Task: estimate the rVV10 result for Se-site Te (site 2 of 3) in WMo2S3Se3 (P3m1) (1 in 12).
Answer: theoretical largest energy gap near the Fermi level 0.666 eV and theoretical HOMO-LUMO energy gap ΔEHL 0.666 eV

Q: What does DFT (PBEsol) give for Ir-site Pd in L12 NbIr3 (1 in 24)?
A: The electronic density of states near the Fermi level (within about 0.4 eV) is 0.424 states/eV per atom.

Q: What does DFT (PBEsol) give for Ca2RhF8 (C2/m)?
A: The V/N is 13.3 Å^3/atom.

Task: estimate the PET-MAD-S 1.6 (machine-learned potential) result for a (110)-oriented surface of BaAgAlH6 (F-43m) (8.1 Å film).
Answer: surface energy σ 0.39 J/m^2

Task: estimate the DFT (PBEsol) result for a (100)-oriented surface of KCuO2 (Cmcm) (6.7 Å film).
Answer: valence band maximum below the vacuum level 3.85 eV

Task: estimate the MS-B86bl result for Ni substituting for Cu in MgPtCuIn (F-43m) (1 in 8).
Answer: electronic density of states near the Fermi level (within about 0.4 eV) 0.322 states/eV per atom

Task: estimate the MVS result for a thin (100)-oriented layer of BaMgAu2Zn (about 9 Å thick, with Cd for the outermost Au).
Answer: electronic density of states near the Fermi level (within about 0.2 eV) 0.604 states/eV per atom

Q: What does DFT (PBEsol) give for TiCrMnAl (F-43m)?
A: The formation energy is -0.15 eV per atom.

Task: estimate the DFT (PBEsol) result for a nanosheet of ordered GaSe0.5S0.5.
Answer: electron effective mass m* 0.21 m₀

Task: estimate the r2SCAN meta-GGA result for a neutral O interstitial in FrLiWO4 (I-4) (28-atom cell).
Answer: largest displacement magnitude among host-lattice atoms 0.088 Å

Task: estimate the MACE-MPA-0 (machine-learned potential) result for Sr2GeO4 (Fddd).
Answer: formation energy -2.67 eV per atom

Q: What does HSE06 hybrid DFT give for Li substituting for Pd (4-fold site) in La2Pd3CuAl4 (P-4m2) (1 in 12)?
A: The electronic density of states near the Fermi level (within about 0.4 eV) is 0.594 states/eV per atom.

Task: estimate the HSE06 hybrid DFT result for the (100) surface of CaZrP (P4/nmm) (10.2 Å film).
Answer: theoretical Eg 0.00 eV

Q: What does HSE06 hybrid DFT give for the (010) surface of In5NP3As (Cm) (6.1 Å film)?
A: The valence band maximum below the vacuum level is 5.57 eV.

Q: What does r2SCAN meta-GGA give for W-site Bi in WCrO4 (Cmmm) (1 in 4) (remark: not the ground state)?
A: The unit-cell parameter a is 6.524 Å, the lattice parameter b is 6.585 Å, the c-axis length is 3.115 Å, the average nearest-neighbor distance at the 6-coordinate dopant site is 2.240 Å and the per-atom volume change ΔV/V0 is 6.130 %.

Task: estimate the HSE06 hybrid DFT result for TiGeO4 (P2_12_12).
Answer: unit-cell parameter a 4.436 Å, lattice parameter b 4.807 Å and c-axis length 5.409 Å